Calculated properties

Compound  Symmetry  System  Functional  Remark  Result
ordered Rb$_{0.4}$Na$_{0.6}$Br  C2/m, no. 12  -  EV93  -  theoretical bandgap 4.79 eV
BaCuPSe$_4$  I$\bar{4}$, no. 82  -  r2SCAN  -  B$_0$ 29 GPa
theta-Ni2Si  P63/mmc  -  PBEsol  -  electronic DOS in a window of about ±0.2 eV centered on the Fermi energy 0.557 states/eV per atom
Pt$_5$Ni$_2$  I4/mmm, no. 139  +0.5% uniaxial strain parallel to [110]  r2SCAN  -  magnetic moment 0.45 Bohr magnetons per atom
MgPd3Cu2  P-3m1  +1.5% biaxial strain in the (10-10) plane  LDA  -  V/N 13.4 A^3/atom
Sr$_5$B$_3$O$_9$F  Cm, no. 8  -  SevenNet-l3i5+D3(BJ) (machine-learned potential)  without LO-TO splitting  highest optical phonon frequency at Γ 1254 cm⁻¹
NaGaTe2  P-4m2  -0.5% biaxial strain in the (001) plane  PBEsol  -  V/N 33.5 A^3/atom
C$_{32}$H$_{34}$N$_2$O$_2$S$_2$  P$\bar{1}$, no. 2  -  DD-PBE0  -  theoretical smallest valence-to-conduction band gap at the same k-point 2.417 eV